Simulation summary

Crystal, Space group, Theory, Formation energy [eV per atom]
LaIrAs2, Cmcm, r²SCAN, -1.05
Mg2TaPd9, P4/mmm, r²SCAN, -0.51
ScZr2Ru3, P4/mmm, r²SCAN, -0.72
Zr2Pd3Au3, R32, r²SCAN, -0.67